First-principles data

magnesium lead tin sulfide MgPb<sub>3</sub>Sn<sub>2</sub>S<sub>6</sub> (P3m1), point defect P<sub>S</sub> (site 6 of 6), 1 of 18 replaced / hybrid DFT (HSE06) (remark: doubtful: the cells may differ in a second way, such as a distortion that only some of them made, so their differences needn't come from the stated change) / energy of substitution 2.00 eV